Computed values

Q: What does hybrid DFT (HSE06) give for NaAlThO4 (space group I4mm, #107)?
A: The theoretical smallest direct band-gap energy E_g,dir is 4.79 eV.

Task: estimate the r2SCAN+U result for Tl7Ni2F11 (space group I4/mmm, #139).
Answer: theoretical smallest direct band-gap energy E_g,dir 3.23 eV

Q: What does hybrid DFT (HSE06) give for Hf2TiO6 (space group Pca2_1, #29) (without spin polarization)?
A: The theoretical smallest direct band-gap energy E_g,dir is 4.51 eV and the theoretical density is 8.79 g/cm3.

Task: estimate the HSEsol result for Na3Tm5Ag2Te10 (space group P-3m1, #164) (remark: 4f levels left out).
Answer: theoretical smallest direct band-gap energy E_g,dir 1.68 eV

Q: What does r2SCAN0 give for K3Mg2F7 (space group I4/mmm, #139)?
A: The theoretical smallest direct band-gap energy E_g,dir is 10.57 eV, the theoretical density is 3.04 g/cm3 and the formation energy with respect to competing phases is 0 meV atom⁻¹.

Task: estimate the hybrid DFT (HSE06) result for Rb2NaLaP2 (space group Ibam).
Answer: theoretical smallest direct band-gap energy E_g,dir 1.85 eV

Task: estimate the r2SCANh result for Ra2AcBiO6 (space group R-3, #148).
Answer: theoretical smallest direct band-gap energy E_g,dir 3.83 eV, theoretical density 9.02 g/cm3 and formation energy with respect to competing phases -77 meV atom⁻¹

Task: estimate the hybrid DFT (HSE06) result for AgZn2GaTe4 (space group Pmn2_1, #31).
Answer: theoretical smallest direct band-gap energy E_g,dir 1.73 eV

Task: estimate the hybrid DFT (HSE06) result for Ba2ScVO6 (space group Cmc2_1, #36).
Answer: theoretical smallest direct band-gap energy E_g,dir 4.36 eV

Q: What does DFT-PBE give for γ-caesium lead chloride?
A: The theoretical smallest direct band-gap energy E_g,dir is 3.51 eV.

Q: What does hybrid DFT (HSE06) give for Tl2S (dithallium sulfide) (space group P31m, #157)?
A: The theoretical smallest direct band-gap energy E_g,dir is 1.60 eV.
As measured, Tl2S (R-3) has a band gap of 1.2 eV.

Q: What does hybrid DFT (HSE06) give for Na2Ti(BO3)2 (space group R-3m, #166)?
A: The theoretical smallest direct band-gap energy E_g,dir is 3.70 eV.